First-principles data

| formula | space group | case | method | remark | result |
|---|---|---|---|---|---|
| tetragonal zirconia | P42/nmc, #137 | Ag incorporated on the Zr sublattice (AgZr) | DD-RSH-CAM | less sure for a partly filled d or f shell | transition level ε(1+/2-) measured from the VBM 2.28 eV; transition level ε(1+/2-) measured down from the CBM 4.35 eV |
| hydroxylated m-HfO2(-111) with 2.3 terminal and 2.3 bridging OH per nm² | - | reaction O-H* + O-SiCl3* → (O)2SiCl2* + HCl (later ligand exchange; following O-H* + SiCl4 → O-SiCl3* + HCl; the grafted Si is bonded to two O of the surface), in-plane supercell area of 1.31 nm² | HSE06-D3(BJ)//r2SCAN+rVV10 | - | calculated energy gap of the unreacted thin slab including surface states 5.60 eV; pre-reaction HOMO level of the slab relative to E_vac -8.20 eV; position of the initial slab's lowest empty electronic state relative to E_vac -2.60 eV |
| CH3CH2I* → C2H5* + I* on EtCp-precovered Mo(110) (2.3 EtCp/nm²) | - | in-plane cell area 1.75 nm² | RPBE//rev-vdW-DF2 | not checked against measurements | reaction energy with each species adsorbed separately -1.06 eV |
| single Ga atom adsorbed on a suspended 2H-MoTe2 monolayer | - | - | HSE06 | such sites, shapes and spins missed their lab check | net magnetic moment from spin at q = +1 0.0 μ_B; nearest-neighbor distance of the Ga atom (to Te) in the +1 charge state 2.99 angstrom; vertical distance of Ga above the outermost atomic plane, charge +1 2.14 angstrom; atomic charge of Ga by Bader partitioning, total charge +1 0.56 e; nearest-neighbor distance of the Ga atom (to Te) in the 0 charge state 2.93 angstrom; vertical distance of Ga above the outermost atomic plane, charge 0 2.07 angstrom |
| O vacancy holding one H in amorphous In-Sn oxide (In:Sn = 5:1) | - | averaged across sites | HSE06 | a learned potential made the glass; not checked against measurements; in r2SCAN it would probably ionise first at some sites | lowest single-hop barrier from metal-bound H to hydroxyl, charge state +1 1.18 eV |
| SiO2/Si(001) interface at a compressive biaxial strain of 1.5% | - | Si atom (bonded to 3 Si at 2.34 to 2.40 Å; 3.5 Å from the defect's centre; 7.6 Å into the Si from the interface) at a Si vacancy (charge -1; spin moment 1 μB; 7.7 Å into the Si from the interface) in a stack | PBEsol ΔSCF on HSE06 geometries | atoms' shifts narrowly missed their lab check; one small model of the interface; the frozen core made Si's shifts 12% too large in test molecules | final-state relaxation part of the Si 2p chemical shift vs. the average line inside defect-free silicon -0.20 eV |
| aqueous cleavage of the Si-N bond of Si(OSiH3)2(NH2)-NHSiH3 (a cluster model of silicon oxynitride) by HO2⁻ (keeping its O-O bond) | - | microsolvated by 3 extra waters, 1 mol/L etchant, associative route | ωB97M-V/C-PCM//B3LYP-D4 | this method missed its lab check | free energy of the pre-reaction complex with respect to the isolated reactants at 25 °C 20.4 kJ mol⁻¹; free-energy difference at 25 °C (first intermediate, an adduct, minus separated reactants) -1.1 kJ mol⁻¹; ΔG(separated reactants → TS2) at 25 °C (H transfer) 27.3 kJ mol⁻¹; G(INT2, adduct) − G(separated reactants) at 25 °C 29.2 kJ mol⁻¹; Gibbs free energy change from the isolated reactants to transition state 3 (silicon–nitrogen bond scission) at 25 °C 39.7 kJ mol⁻¹; G_rel of the product complex (25 °C, reference: infinitely separated reactants) -22.8 kJ mol⁻¹ |
| splitting of chemisorbed CH2OH into adsorbed HCHO and a hydrogen adatom on Al-terminated Ni2Al3(10-11) | - | - | rev-vdW-DF2 | not checked against measurements | reaction energy with each species adsorbed separately -0.86 eV |